MgSn$_2$O$_3$ (Cmcm, orthorhombic)
functional: HSE06+D3
formation energy from the elements: -1.73 eV atom⁻¹